First-principles data

- Ca6Te5Se (space group C2/m): r2SCAN + spin-orbit coupling Seebeck coefficient at zero doping and T = 900 K -235 μV K⁻¹